DFT results

crystal; symmetry; system; theory; remark; specific surface energy [J/m2]
Y₄CuIn (001) surface; P2₁/m; 8.4 Å thick layer; DFT-PBEsol; -; 1.24
Ti₄CuAl₃ (112̄0) surface; R3m; 7.1 Å thick layer; optB88-vdW; doubtful: it includes the strain energy of another functional's geometry; 1.72
Y₂ZrRh₃ (101̄0) surface; P3̄m1; 8.2 Å thick layer; PET-OMat-S (machine-learned potential); -; 1.19
YScCu2Ga2; P-3m1; (11-20) surface, 4.2 Å film; PET-MAD-S 1.6 (machine-learned potential); -; 1.58
AgInHfS₃ (110) surface; Cmcm; 10.5 Å thick layer; MS0; doubtful: it includes the strain energy of another functional's geometry; 0.49
SnO₂ (100) surface; Pnma; 9.2 Å thick layer; HISS; doubtful: it includes the strain energy of another functional's geometry; 0.99
CoNiCu₃ (110) surface; I4mm; 7.0 Å thick layer; PET-OMat-S (machine-learned potential); -; 1.97
Sc2AsSe; R-3m; (11-20) surface, 7.6 Å film; DFT-PBEsol; -; 1.26
CaIrO3; R-3; (0001) surface, 19.4 Å film; DFT-PBEsol; -; 0.65
SrMgPt₂Sn (100) surface; I4̄m2; 4.3 Å thick layer; r2SCAN+D3(BJ)+SOC; -; 1.23
La₃Cu (100) surface; Pnma; 3.5 Å thick layer; DFT-PBEsol; -; 1.08
TiNi₄ (110) surface; I4/m; 7.9 Å thick layer; DFT-PBEsol; -; 2.75
Zn2SiO4; I-42m; (101) surface, 8.1 Å film; BEEF-vdW; -; 0.68
ZrAuIn; P63mc; (11-20) surface, 4.6 Å film; HISS; doubtful: it includes the strain energy of another functional's geometry; 1.42
AgCu₇ (110) surface; P4/mmm; 3.7 Å thick layer; DFT-PBEsol; -; 1.65
CaYRhGa (010) surface; Amm2; 8.1 Å thick layer; PET-OMAD-S (machine-learned potential); -; 0.89
MgScCu₂ (110) surface; Fm3̄m; 4.5 Å thick layer; DFT (r2SCAN); -; 1.30
Mn₂CuAs₂O₈ (001) surface; P1̄; 6.2 Å thick layer; r2SCAN+rVV10; doubtful: it includes the strain energy of another functional's geometry; 0.55
Hg3Zn2Se2Te3; Cm; (010) surface, 6.5 Å film; DFT-PBEsol; -; 0.23
Pt₂Zn₄AlSi (112̄0) surface; P6̄m2; 4.2 Å thick layer; PET-OMAD-S (machine-learned potential); -; 1.35
YbGa₂Al₂ (100) surface; I4/mmm; 6.2 Å thick layer; SevenNet-0 (machine-learned potential); -; 0.73
Cu₂ZnSiO₄ (010) surface; C2/m; 7.0 Å thick layer; SevenNet-0+D3(BJ) (machine-learned potential); -; 0.99
Ti₄Pd (101) surface; I4/mmm; 9.1 Å thick layer; PET-OMAD-S (machine-learned potential); -; 1.95
Ga₂SiSe (110) surface; I4̄2d; 8.0 Å thick layer; DFT-PBEsol; -; 0.69
Sr₂Pd₂Ag (100) surface; P4/mbm; 18.5 Å thick layer; r2SCAN+SOC; doubtful: it includes the strain energy of another functional's geometry; 0.77
RuPd2NiGe2; P42/nmc; (001) surface, 19.1 Å film; DFT (r2SCAN); -; 1.32
Mg₂NiSi (112̄0) surface; P6₃/mmc; 10.2 Å thick layer; DFT-PBEsol; -; 1.19
UPTe (100) surface; I4/mmm; 6.0 Å thick layer; DFT-PBEsol; -; 1.17
Ag₇Cu₂ (100) surface; C2/m; 4.3 Å thick layer; PET-MAD-S 1.6 (machine-learned potential); -; 1.18
Ca₆Mg₂N (111) surface; Fm3̄m; 11.8 Å thick layer; DFT-PBEsol; -; 0.59
ScHfIrCu (110) surface; F4̄3m; 6.8 Å thick layer; DFT-PBEsol; -; 1.65
BaMgAu (101) surface; P4/nmm; 11.9 Å thick layer; DFT (r2SCAN); -; 0.67